DFT results

With r2SCAN+rVV10, we obtain for Ta$_7$BiP (No. 8) a net spin moment of 0.00 μ_B/atom.
Calculations on NiMnTe$_3$ (No. 156) with r2SCAN+rVV10 yield a net spin moment of 0.02 μ_B/atom.
With r2SCAN, we obtain for NbNiGe (No. 62) a net spin moment of 0.00 μ_B/atom.
With r2SCANh, we obtain for Li$_2$Mo$_4$O$_4$(OH)N$_3$ (No. 12) a net spin moment of 0.00 μ_B/atom.
With r2SCAN, we obtain for YMn₃O₅ (P3m1, No. 156) a net spin moment of 0.00 μ_B/atom.
Calculations on NbS4 (P-1) with r2SCAN+rVV10 yield a net spin moment of 0.00 μ_B/atom.
With r2SCAN+rVV10, we obtain for CuTiSe2 (P3m1) a net spin moment of 0.25 μ_B/atom.
With r2SCAN, we obtain for Ba$_4$Hf$_3$Ta$_8$O$_{23}$ (No. 164) a net spin moment of 0.00 μ_B/atom.
With PBEsol, we obtain for VWSi$_2$ (No. 31) a net spin moment of 0.00 μ_B/atom.
Calculations on MnNbP$_2$O$_6$ (No. 1) with r2SCAN+U+rVV10 (remark: the magnetic order is undecided) yield a net spin moment of 0.14 μ_B/atom.
With r2SCAN, we obtain for AcTaO4 (C2/c) a net spin moment of 0.00 μ_B/atom.
With r2SCAN, we obtain for BiCo$_2$O$_6$ (No. 162) (remark: the magnetic order is undecided) a net spin moment of 0.15 μ_B/atom.